First-principles data

According to r²SCAN+D3(BJ), Cs3H2F in P-3m1 has a calculated band gap of 3.2 eV.

According to WC, V2Ba3O8 in #166 has a calculated smallest direct gap of 3.881 eV. When it is measured, the optical gap is 4.0 eV (rhombohedral, fundamental absorption boundary, optical absorption).

At the GGA-PBEsol level, Cd4SSe2Te in #123 shows a bulk modulus of 68 GPa.

At the HSE12s level, Pu2O2S in #164 shows a calculated band gap of 0.8 eV.